First-principles data

zinc-blende hafnium carbide by PET-OMat-S (machine-learned potential) → volume per atom 16 Å3/atom
RuRh2Al3 (P-3m1) by PBE → density of states within about 0.4 eV of the Fermi energy 0.216 states/eV per atom, polycrystalline shear modulus in the Voigt-Reuss-Hill approximation 117.3 GPa, isotropic Young's modulus in the Voigt–Reuss–Hill (VRH) scheme 294.7 GPa, ω_max(Γ) of the simulation cell 321.7 1/cm, ħω_p (directional average) 5.196 eV, in-plane Drude plasma frequency 5.421 eV